formula, space group, functional, ΔH_mix relative to Cu₂HgPbS₃Se (Cm) and Cu₂HgGeS₃Se (Cm) [meV per atom]
PbHg₂Cu₄GeS₆Se₂, "Cm, no. 8", PBEsol, 12.59